{"compound": "electron-attachment-induced cleavage of vapor-phase OsO2F into neutral OsOF and the atomic oxygen anion", "method": "ωB97M-V//ωB97X-D3(BJ)", "remark": "not checked against measurements; unsure, as CCSD(T) disagrees", "thermochemical threshold energy at 0 K [eV]": 4.31}
{"compound": "gas-phase dissociative ionization e⁻ + 2-C4F8 → CF3CFCCF3⁺ (rearranged) + F + 2 e⁻", "system": "parent molecule: (E)-octafluoro-2-butene", "method": "ωB97M-V//ωB97X-D3(BJ)", "thermochemical threshold energy at 0 K [eV]": 13.21}
{"compound": "process HfH4(g) + e⁻ → HfH3(g) + H⁺(g) + 2e⁻", "method": "ωB97M-V//ωB97X-D3(BJ)", "remark": "not checked against measurements", "thermochemical threshold energy at 0 K [eV]": 16.84}
{"compound": "the gas-phase dissociative ionization e⁻ + AlH3(PH3) → AlH3⁺ + PH3 + 2 e⁻", "method": "CCSD(T)//ωB97X-D3(BJ)", "remark": "not checked against measurements", "thermochemical threshold energy at 0 K [eV]": 11.01}
{"compound": "electron-attachment-induced cleavage of vapor-phase MoSF2 into neutral MoSF and the atomic fluorine anion", "method": "PBE0-D3(BJ)//ωB97X-D3(BJ)", "remark": "not checked against measurements", "thermochemical threshold energy at 0 K [eV]": 1.99}
{"compound": "the gas-phase dissociative electron attachment e⁻ + HfF(NMe2) → HfF⁻ + NMe2", "method": "CCSD(T)//ωB97X-D3(BJ)", "remark": "not checked against measurements", "thermochemical threshold energy at 0 K [eV]": 3.88}
{"compound": "polar dissociation of an isolated SiHBr molecule to SiBr⁺ and H⁻ by electron impact", "method": "PBE0-D3(BJ)//ωB97X-D3(BJ)", "remark": "not checked against measurements", "thermochemical threshold energy at 0 K [eV]": 9.73}
{"compound": "gas-phase ion-pair formation e⁻ + MoO2Cl(NEtMe) → MoO2Cl⁻ + NEtMe⁺ (rearranged) + e⁻", "method": "r²SCAN-D4//ωB97X-D3(BJ)", "remark": "not checked against measurements; a ground state's spin is unsure", "thermochemical threshold energy at 0 K [eV]": 6.66}
{"compound": "gas-phase dissociative ionization e⁻ + EtOH → C2H5⁺ + OH + 2 e⁻", "system": "parent molecule: ethanol", "method": "B2GP-PLYP-D3(BJ)//ωB97X-D3(BJ)", "remark": "this method's mean absolute error is over its lab check's limit", "thermochemical threshold energy at 0 K [eV]": 11.96}
{"compound": "gas-phase dissociative electron attachment e⁻ + Te(NMe2)(OH) → Te(NMe2) + OH⁻", "method": "PBE0-D3(BJ)//ωB97X-D3(BJ)", "remark": "not checked against measurements", "thermochemical threshold energy at 0 K [eV]": 1.03}
{"compound": "ion-pair process e⁻ + SnCl2(CO) → [SnCl2]⁻ + [CO]⁺ + e⁻ (gas phase)", "method": "ωB97M-V//ωB97X-D3(BJ)", "remark": "not checked against measurements", "thermochemical threshold energy at 0 K [eV]": 12.79}
{"compound": "gas-phase dissociative electron attachment e⁻ + MoO2Cl(OiPr) → MoOCl(OiPr)⁻ + O", "method": "ωB97M-V//ωB97X-D3(BJ)", "remark": "not checked against measurements", "thermochemical threshold energy at 0 K [eV]": 4.46}
{"compound": "gas-phase electron–MnI3 collision process yielding the MnI2⁺ fragment ion, a neutral I atom and 2 free electrons", "method": "ωB97M-V//ωB97X-D3(BJ)", "remark": "not checked against measurements; includes a large, rough spin-orbit shift; spin-contaminated", "thermochemical threshold energy at 0 K [eV]": 10.21}
{"compound": "the gas-phase dissociative electron attachment e⁻ + AlMe2(NH2) → AlMe2⁻ + NH2", "method": "PBE0-D3(BJ)//ωB97X-D3(BJ)", "remark": "not checked against measurements", "thermochemical threshold energy at 0 K [eV]": 3.70}
{"compound": "gas-phase ion-pair formation e⁻ + Ta(NtBu)H2 → TaH2⁻ + NtBu⁺ (rearranged) + e⁻", "method": "r²SCAN-D4//ωB97X-D3(BJ)", "remark": "not checked against measurements; a ground state's spin is unsure", "thermochemical threshold energy at 0 K [eV]": 11.41}
{"compound": "gas-phase dissociative ionization e⁻ + TiCl3(acac) → TiCl2(acac) + Cl⁺ + 2 e⁻", "system": "acac: acetylacetonato", "method": "r²SCAN-D4//ωB97X-D3(BJ)", "remark": "not checked against measurements", "thermochemical threshold energy at 0 K [eV]": 16.31}